Computed values

- amorphous In-Ga-Zn-O (In:Ga:Zn = 1:1:4), O atom (bonded to 1 Ga and 2 Zn; 3.30 Å from the defect) at an O vacancy (charge 0; the missing O was bonded to 2 In and 2 Zn; nearest metals In at 1.8 Å, In at 2.2 Å, Zn at 2.4 Å, Zn at 3.0 Å and Zn at 3.4 Å): r2SCAN (remark: such values missed their lab check; a learned potential made the glass; it may ionize in a larger cell) C_Q(¹⁷O) 2.88 MHz, electric field gradient asymmetry parameter 0.83
- CH2CNH adsorbed on the Hf/N termination of HfN(100): rev-vdW-DF2 ΔZPE_ads 0.05 eV, net atoms-in-molecules (AIM) charge of the adsorbate -1.24 e, work function change upon adsorption at one adsorbate per 1.03 nm² 0.46 eV, highest harmonic vibrational frequency of the adsorbate 3180 1/cm
- N segregated at the Σ5 (310)[001] symmetric tilt grain boundary in bcc Mo, areal solute density 1/0.78 nm⁻²: r2SCAN (remark: not checked against measurements) free-surface segregation energy, ΔE_seg^FS, relative to interstitial solute in bulk Mo, for the lowest-energy site on either fracture surface (negative = segregation favored) -2.83 eV
- gas-phase reaction V(OtBu)4 + H2O → V(OH)(OtBu)3 + tBuOH: r²SCAN-D4//PBE0-D3(BJ) (remark: not checked against measurements; the barrier from the reactants' complex may be much higher) HTS − ΣH(separated reactants) at 298 K, one step 32.7 kJ/mol